Formula & Case & Theory & Remark & Adsorption energy before reaction (negative if bound) [eV] & Reaction energy (from the separated reactants to the product) [eV] & Reaction energy (from the separated reactants to the product, at the best site found) [eV] \\
\hline
SiO$_2$(101) (α-cristobalite, 4.9 single silanols/nm²) & reaction O-W(NtBu)2(NMe2)* + H2O → O-W(NtBu)(NHtBu)(NMe2)(OH)* (addition across a double bond; following O-H* + W(NtBu)2(NMe2)2 → O-W(NtBu)2(NMe2)* + HNMe2; the grafted W is bonded to one O of the surface), computational cell spanning 1.63 nm^2 & RPBE//r2SCAN+rVV10 & not checked against measurements & -0.31 & -0.18 & -0.10 \\